Computed values

Task: estimate the GGA-PBEsol result for the (100) surface of RuVO4 in Cmmm (6.5 Å film).
Answer: computed band gap Eg 0.00 eV

Task: estimate the GGA-PBE result for Pb3SSeTe(11-20) surface in #156 (4.3 Å film) (remark: doubtful: it includes the strain energy of another functional's geometry).
Answer: specific surface energy 0.17 J/m²

Q: What does DFT-LDA give for SrCaSn2O6 in #225 (remark: doubtful)?
A: The harmonic mean of the directional hole effective masses is 0.970 m₀.

Q: What does DFT-LDA give for Cd replacing Ga (CdGa) in GaBi in #129 (6.25% Cd)?
A: The electronic density of states near the Fermi level (within about 0.4 eV) is 0.416 states/eV per atom.

Q: What does SevenNet-l3i5 (machine-learned potential) give for Mg3ZnCl8 in #1?
A: The volume per atom is 32.3 Å^3/atom.

Q: What does PET-MAD-S 1.6 (machine-learned potential) give for Zn substituting for Si (4-fold site) in ThRhSi3 in I4mm (1 in 15)?
A: The ΔE_sub is 0.07 eV.

Task: estimate the GGA-PBEsol result for the neutral N vacancy (VN) (site 6 of 6) in GaAl5N6 in #8 (36-atom cell).
Answer: cell spin magnetic moment 1 Bohr magnetons and largest local magnetic moment (spin contribution) 0.264 Bohr magnetons

Q: What does GGA-PBEsol give for FeCoNi(010) surface in #44 (8.8 Å film)?
A: The electronic density of states near the Fermi level (within about 0.2 eV) is 1.142 states/eV per atom, the DOS spin polarization near EF is -71.77 % and the largest local magnetic moment (spin contribution) is 2.844 Bohr magnetons.